Calculated properties

Within PBEsol ΔSCF on r2SCAN geometries, a defect pair of a substitutional sulfur dopant and a substitutional antimony dopant in diamond-cubic germanium (space group Fd-3m) (at the measured lattice, charge +1, atom: Sb with 3 Ge at 2.61 to 2.62 Å and 1 S at 3.31 Å, part of the defect) (remark: such values missed their lab check, which had only other elements; one k-point can split like atoms by about 0.3 eV) is found to have a Sb 3d BE shift referenced to the antimony-on-germanium defect with charge +1 of -0.71 eV.